DFT results

When C26H36N2O10Zn [C2] is calculated with r2SCAN+rVV10, the electron effective mass along b is 6.3 m0, the electron effective mass perpendicular to the bc plane is 19 m0 and the electron mass parallel to the c-axis is 50 m0.

When Lu2Pd2Pb [P4/mbm] is calculated with DFT (r2SCAN), the ε_2 at 0.5 eV excluding the intraband (Drude) term is 48, the ε_2 at 0.75 eV excluding the intraband (Drude) term is 43, the ε_2 at 1 eV excluding the intraband (Drude) term is 41, the ε_2 at 1.25 eV excluding the intraband (Drude) term is 28, the ε_2 at 1.5 eV excluding the intraband (Drude) term is 19 and the ε_2 at 2 eV excluding the intraband (Drude) term is 19.

When La2Ir4GaSi3 [P-4m2] is calculated with DFT (r2SCAN), the average interband ε₂ between 800 and 2500 nm is 29.

When HgNpSnBr₆ [P312] is calculated with hybrid DFT (HSE06), the calculated E_g is 1.04 eV.

We ran DFT (r2SCAN) on LaMgGa₆ [Pmm2] and found that its DOS(E_F) is 0.38 per eV per atom.

We ran r2SCAN+rVV10 on Ag₃Sc₃TiTe₈ [R3̄m] and found that its calculated E_g is 0.00 eV.

We ran DFT (r2SCAN) on ZrZn₂Ga [P4/mmm] and found that its elastic stiffness constant C11 is 201 GPa, its elastic stiffness constant C12 is 76.8 GPa, its elastic stiffness constant C13 is 66.3 GPa, its elastic stiffness constant C33 is 186 GPa, its elastic stiffness constant C44 is 81.5 GPa and its elastic stiffness constant C66 is 90.6 GPa.

We ran r2SCAN+U on rubidium hexafluorotungstate(V) [P1̄] and found that its pressure derivative of the band gap is -35.8 meV/GPa, its calculated change in band gap per unit volumetric strain is 0.63 eV, its calculated dE_g^dir/d ln V is 0.30 eV, its normalized volume derivative of the magnetic moment, (V/M)(dM/dV) is 0.01 and its inverse volume compressibility is 17.5 GPa.